DFT results

* Bi2O2Se(001) surface in #15, 5.7 Å film: HISS IP 6.96 eV; vs expt.: Bi2O2Se (I4/mmm): ionisation energy 5.1 eV (n-type, valence band level)
* TaVCrC2 in R3m, (11-20) surface, 4.5 Å film: HISS electronic density of states near the Fermi level (within about 0.2 eV) 0.297 states/eV per atom
* Ni5GeS2 in #139, 2D sheet, 1 layer: DFT-r2SCAN WF 5.28 eV
* VFeSb in P63/mmc: DFT (LDA) electronic density of states near the Fermi level (within about 0.2 eV) 1.419 states/eV per atom
* In2Ga3As4Sb in #119, neutral As antisite on the In site, 30-atom cell, from the pure elements: PET-OMAD-S (machine-learned potential) formation energy 1.21 eV
* SnSiO4 in #173: SevenNet-0 (machine-learned potential) maximum zone-centre phonon frequency ω_max of the modelled cell 1107 1/cm
* GdPtSi, film with its surfaces parallel to the (110) planes, about 7 Å thick, with Pd for the outermost Pt: DFT-PBEsol electronic density of states near the Fermi level (within about 0.2 eV) 0.716 states/eV per atom, spin polarisation in the vicinity of the Fermi level -3.86 %, highest spin moment of any atom 6.994 μB
* CsKAl2Te4 in #5: MGGAC m_h* (harmonic average over directions) 0.962 m0
* YSc2InN4 in #47, neutral vacancy on the Sc sublattice, 32-atom cell: DFT-r2SCAN (remark: doubtful: the moment doesn't fit the electron count, so bands are partly filled on this k-mesh) cell spin magnetic moment 2.577 μB, highest spin moment of any atom 0.207 μB
* Cs2AuBi in #63, neutral vacancy on the Cs sublattice, 32-atom cell: DFT-r2SCAN cell spin magnetic moment 1 μB, highest spin moment of any atom 0.075 μB
* ScVF6 in Fm-3m, neutral Sc-on-V antisite, 32-atom cell: PBEsol+DMFT highest long-lived on-site d-electron moment in the paramagnetic (PM) phase 1.960 μB, largest instantaneous d-shell magnetic moment 2.079 μB
* PrZnSbO in P4/nmm: mTASK total magnetic moment per atom 0.51 μB/atom
* Mg2Pb3S3Se2 in #8, neutral vacancy on the S sublattice (site 1 of 3), 30-atom cell: DFT-HSE06 computed maximum gap around the Fermi energy 0.649 eV, computed electronic gap between occupied and empty levels 0.649 eV
* Hf3Zn3N in #227, Ge-on-Zn substitution (6-fold site), 1 in 12: TM (remark: doubtful: it includes the strain energy of another functional's geometry) substitutional energy -0.31 eV
* AuSbTe2 in #65, neutral Te antisite on the Sb site, 32-atom cell: AM05 electronic density of states near the Fermi level (within about 0.4 eV) 0.492 states/eV per atom
* MgHg2SSe2 in Cmc21, In substituting for Hg, 1 in 12: DFT-r2SCAN computed maximum gap around the Fermi energy 0.792 eV, computed electronic gap between occupied and empty levels 0.000 eV
* Mo3Al8(100) surface in #12, 9.0 Å film: DFT-HSE06 electronic density of states near the Fermi level (within about 0.2 eV) 0.340 states/eV per atom
* CaRhIrSn2 in P4/nmm, (100) surface, 4.4 Å film: DFT-r2SCAN WF 3.91 eV
* Ti3Co4Al in #123: v2-sregTM electronic density of states near the Fermi level (within about 0.4 eV) 0.506 states/eV per atom, spin polarisation in the vicinity of the Fermi level 76.50 %, highest spin moment of any atom 0.989 μB
* Ca2Au3InGa4 in P-4m2, Zn substituting for In, 1 in 4: DFT-PBEsol electronic density of states near the Fermi level (within about 0.4 eV) 0.395 states/eV per atom
* Mn6Co5Ni(001) surface in #71, 12.0 Å film: r2SCAN+rVV10 surface formation energy 2.79 J/m²
* Y2RhNiAl, film with its surfaces parallel to the (100) planes, about 8 Å thick (on the ordered crystal's own axes), with In for the outermost Al: BEEF-vdW WF 3.82 eV
* Ag2SiAs2 in I-42d, (110) surface, 14.4 Å film: DFT-r2SCAN IP 5.04 eV
* NbMnCoGa, film with its surfaces parallel to the (110) planes, about 10 Å thick, with Fe for the outermost Co: DFT-r2SCAN (remark: doubtful) WF 4.45 eV